amorphous SiO2 with 4.1 OH per nm², (1-ethyl-1,4-cyclohexadiene)(ethylbenzene)ruthenium adsorbed on a full inhibitor layer of trimethoxy(propyl)silane (bound by Si(nPr)(OMe)3 + H* → SiC5H13O2* + CH4O; 2.8 per nm²), 1.45 nm² cell | r2SCAN+rVV10 (remark: not checked against measurements; crowded by its periodic images; one patch of a glass that a learned potential made; the slab has a lower form) | molecular adsorption energy (negative if bound): -0.60 eV
bare noncrystalline HfO2, MoO2Cl2 adsorbed, 1.19 nm² surface unit cell | rev-vdW-DF2//r2SCAN+rVV10 (remark: this method missed its lab check on desorption; one patch of a glass that a learned potential made) | molecular adsorption energy (negative if bound): -2.62 eV
a-InGaZnO4 slab with 6.9 surface OH per nm², HfCl4 adsorbed on a full inhibitor layer of (dimethylamino)trimethylsilane (bound by SiMe3(NMe2) + H* → SiC3H9* + C2H7N; 3.4 per nm²), 1.16 nm² surface unit cell | rev-vdW-DF2//r2SCAN+rVV10 (remark: not checked against measurements; one patch of a glass that a learned potential made; the slab has a lower form) | molecular adsorption energy (negative if bound): -0.33 eV
amorphous TiO2 with 4.1 OH per nm², bis(2,4-dimethylpentadienyl)ruthenium adsorbed, 1.46 nm² cell | rev-vdW-DF2//r2SCAN+rVV10 (remark: not checked against measurements; one patch of a glass that a learned potential made) | molecular adsorption energy (negative if bound): -1.10 eV
Si(100)-(2×1), with one H on each dimer atom, GeH4 adsorbed, 1.18 nm² cell | optB88-vdW//r2SCAN+rVV10 (remark: not checked against measurements) | molecular adsorption energy (negative if bound): -0.27 eV
TiN (100), bare, methoxo(methyl)bis(methylcyclopentadienyl)hafnium adsorbed, 1.16 nm² surface unit cell | r2SCAN+rVV10 (remark: not checked against measurements) | molecular adsorption energy (negative if bound): -1.41 eV
NH2/NH-terminated amorphous Si3N4 (4.3 NH2/nm², 4.3 NH/nm²), Si2H6 adsorbed, 1.16 nm² surface unit cell | rev-vdW-DF2//r2SCAN+rVV10 (remark: not checked against measurements; one patch of a glass that a learned potential made; the slab has a lower form) | molecular adsorption energy (negative if bound): -0.46 eV
clean W(110) surface, tetrakis(dimethylamido)hafnium adsorbed on a full inhibitor layer of 2,2,6,6-tetramethyl-3,5-heptanedione (enol) (bound by Hthd → C11H19O2* + ½ H2; 1.3 per nm²), less one molecule per cell,, 1.48 nm² surface unit cell | rev-vdW-DF2//r2SCAN+rVV10 (remark: not checked against measurements) | molecular adsorption energy (negative if bound): -2.72 eV
model native oxide of W: a-WO3, 4.1 OH nm⁻², tris(acetylacetonato)ruthenium adsorbed, 1.46 nm² surface unit cell | rev-vdW-DF2//r2SCAN+rVV10 (remark: not checked against measurements; one patch of a glass that a learned potential made) | molecular adsorption energy (negative if bound): -1.32 eV
amorphous Al2O3 with 7.2 OH per nm², dicarbonyl(methylcyclopentadienyl)(nitrosyl)molybdenum adsorbed on a full inhibitor layer of bis(dimethylamino)dimethylsilane (bound by SiMe2(NMe2)2 + H* → SiC4H12N* + C2H7N; 1.8 per nm²), 1.11 nm² cell | rev-vdW-DF2//r2SCAN+rVV10 (remark: not checked against measurements; one patch of a glass that a learned potential made; the slab has a lower form) | molecular adsorption energy (negative if bound): -0.54 eV
hydroxylated m-ZrO2(-111) with 4.5 bridging OH/nm², tricarbonyl(trimethylenemethane)ruthenium adsorbed on a full inhibitor layer of butanal (bound by butanal + H* → C4H9O*; 3.0 per nm²), less one molecule per cell,, 1.33 nm² surface unit cell | r2SCAN+rVV10 (remark: not checked against measurements) | molecular adsorption energy (negative if bound): -0.98 eV
clean Ru(0001) surface, bis(ethylcyclopentadienyl)ruthenium adsorbed on a full inhibitor layer of HCOOH (bound by HCOOH → CHO2* + ½ H2; 7.6 per nm²), 1.57 nm² surface unit cell | r2SCAN+rVV10 (remark: not checked against measurements) | molecular adsorption energy (negative if bound): -0.92 eV
disordered RuO2 adlayer on Ru(0001) with surface OH coverage of 3.8 per nm² (model of native RuOx on Ru), tricarbonyl(trimethylenemethane)ruthenium adsorbed on a full inhibitor layer of (dimethylamino)trimethylsilane (bound by SiMe3(NMe2) + H* → SiC3H9* + C2H7N; 2.5 per nm²), less one molecule per cell,, 1.57 nm² surface unit cell | optB88-vdW//r2SCAN+rVV10 (remark: not checked against measurements; its electronic state is in doubt; one patch of a glass that a learned potential made) | molecular adsorption energy (negative if bound): -0.64 eV
Cu2O(100) with 5.6 bridging OH per nm² (a model of copper's native oxide), tricarbonyl(trimethylenemethane)ruthenium adsorbed on a full inhibitor layer of butylphosphonic acid (bound by BuPO3H2 + OH* → PC4H10O3* + H2O; 5.6 per nm²), 1.43 nm² cell | HSE06-D3(BJ)//r2SCAN+rVV10 (remark: not checked against measurements) | molecular adsorption energy (negative if bound): -0.38 eV
amorphous MoO3 with 4.1 × 10¹⁴ OH/cm² (model of Mo native oxide), MoO2Cl2 adsorbed on a full inhibitor layer of butanethiol (bound by BuSH + OH* → C4H9S* + H2O; 4.1 per nm²), 1.46 nm² surface unit cell | HSE06-D3(BJ)//r2SCAN+rVV10 (remark: not checked against measurements; one patch of a glass that a learned potential made) | molecular adsorption energy (negative if bound): -0.73 eV
bare Mo(110), bis(cyclopentadienyl)dihydridomolybdenum adsorbed, 1.12 nm² cell | rev-vdW-DF2//r2SCAN+rVV10 (remark: this method missed its lab check on desorption; the adsorbed molecule has a nearly broken bond) | molecular adsorption energy (negative if bound): -3.22 eV